{"compound": "Ti4CrBi2", "space_group": "I4/mcm", "system": "(110) surface, no spin", "method": "r2SCAN", "γ_surf [J/m2]": 1.0}
{"compound": "HgCu₄Dy", "space_group": "F-43m", "system": "(311) slab", "method": "r2SCAN", "γ_surf [J/m2]": 1.5}
{"compound": "Te₂SeO₇", "space_group": "Pmn2₁", "system": "(010) slab", "method": "r2SCAN", "γ_surf [J/m2]": 0.2}
{"compound": "CoNi₈Tl₇Na₈F₄₈", "space_group": "P312", "system": "(001) slab", "method": "r2SCAN", "γ_surf [J/m2]": 0.3}
{"compound": "Pt₈Ca₂P", "space_group": "Amm2", "system": "(151) slab", "method": "r2SCAN", "γ_surf [J/m2]": 1.4}
{"compound": "FeZnGe₂O₆", "space_group": "C2/c", "system": "(010) slab", "method": "r2SCAN", "γ_surf [J/m2]": 0.8}
{"compound": "Ag2InAlSe4", "space_group": "I-4", "system": "(110) surface", "method": "r2SCAN", "remark": "perhaps lowered by a distortion", "γ_surf [J/m2]": 0.6}
{"compound": "BiLaCaSrO₆", "space_group": "Pc", "system": "(010) slab", "method": "r2SCAN", "γ_surf [J/m2]": 1.1}
{"compound": "MoGa₇Ag₈O₁₆", "space_group": "R-3m", "system": "(0001) slab", "method": "r2SCAN", "γ_surf [J/m2]": 0.8}
{"compound": "GaBiO₄", "space_group": "Cmmm", "system": "(331) slab", "method": "r2SCAN", "γ_surf [J/m2]": 0.8}
{"compound": "Hf₄CuSr₂₃O₃₂", "space_group": "Cm", "system": "(001) slab", "method": "r2SCAN", "remark": "may be polar", "γ_surf [J/m2]": 0.7}
{"compound": "Zr4Cu2In5", "space_group": "C2/m", "system": "(311) surface", "method": "r2SCAN", "γ_surf [J/m2]": 1.2}
{"compound": "Ni₆Sc₂Ge", "space_group": "C2/m", "system": "(201) slab, no spin", "method": "r2SCAN", "γ_surf [J/m2]": 1.8}
{"compound": "Pt₃Rh", "space_group": "I4/mmm", "system": "(110) slab", "method": "r2SCAN", "γ_surf [J/m2]": 2.1}
{"compound": "double perovskite WZnCa₂O₆", "system": "(10-1) slab", "method": "r2SCAN", "γ_surf [J/m2]": 1.1}
{"compound": "InLaS₃", "space_group": "Pnma", "system": "(101) slab", "method": "r2SCAN", "γ_surf [J/m2]": 0.6}
{"compound": "Zr5RuSb2", "space_group": "Pbcn", "system": "(100) surface", "method": "PBEsol", "γ_surf [J/m2]": 1.4}
{"compound": "SO2", "space_group": "Aea2", "system": "(120) surface", "method": "r2SCAN+rVV10", "γ_surf [J/m2]": 0.2}
{"compound": "bct tin", "space_group": "I4/mmm", "system": "(112) slab", "method": "r2SCAN", "remark": "perhaps lowered by a distortion", "γ_surf [J/m2]": 0.2, "observed": "Sn (I41/amd): mean surface energy 0.673 J/m² (at melting point, in vacuum, zero creep)"}
{"compound": "chalcopyrite SnBeAs₂", "system": "(100) slab", "method": "r2SCAN", "γ_surf [J/m2]": 0.8}
{"compound": "GaNi₂Ge₃", "space_group": "R3m", "system": "(01-15) slab, no spin", "method": "r2SCAN", "γ_surf [J/m2]": 1.0}
{"compound": "perovskite-type Rh₃TmB", "system": "(100) slab", "method": "r2SCAN", "γ_surf [J/m2]": 2.2}
{"compound": "Cd₃Ti₃O", "space_group": "Fd-3m", "system": "(210) slab", "method": "r2SCAN+rVV10", "γ_surf [J/m2]": 1.3}
{"compound": "Ga₃LaCaO₇", "space_group": "Cmm2", "system": "(111) slab", "method": "r2SCAN", "γ_surf [J/m2]": 1.1}
{"compound": "RaGd2O4", "space_group": "Pnma", "system": "(100) surface, no spin", "method": "r2SCAN", "γ_surf [J/m2]": 0.8}
{"compound": "BiPd₆Zr", "space_group": "P4/mmm", "system": "(113) slab", "method": "r2SCAN+rVV10", "γ_surf [J/m2]": 1.6}
{"compound": "MnP-type nickel germanide", "system": "(101) slab, no spin", "method": "r2SCAN", "γ_surf [J/m2]": 1.5}
{"compound": "Zr₃C", "space_group": "R-3m", "system": "(10-17) slab", "method": "r2SCAN", "γ_surf [J/m2]": 1.7}
{"compound": "ZrCd₃Ag₈Ge₄Te₁₂Se₄", "space_group": "Cm", "system": "(100) slab", "method": "r2SCAN+rVV10", "γ_surf [J/m2]": 0.3}
{"compound": "GaNb₅Sb₂", "space_group": "I4/mcm", "system": "(112) slab", "method": "r2SCAN", "γ_surf [J/m2]": 1.8}
{"compound": "ErTl₂Cl₅", "space_group": "Pnma", "system": "(011) slab", "method": "r2SCAN+rVV10", "γ_surf [J/m2]": 0.3}
{"compound": "Ru₂Ba₃LiO₉", "space_group": "Cmcm", "system": "(110) slab", "method": "r2SCAN", "remark": "may be polar", "γ_surf [J/m2]": 0.7}